{"formula": "TlI", "sg": "Cmcm", "xc": "Pollmann-Büttner model on r2SCAN+rVV10, with the ions' screening", "phonon-screened direct-exciton binding energy Eb [eV]": 0.0195, "radius of the direct exciton with lattice screening [Å]": 23.0}
{"formula": "Li2GaAlO4", "sg": "P21", "xc": "Pollmann-Büttner model on r2SCAN+rVV10, with the ions' screening", "phonon-screened direct-exciton binding energy Eb [eV]": 0.2931, "radius of the direct exciton with lattice screening [Å]": 4.7}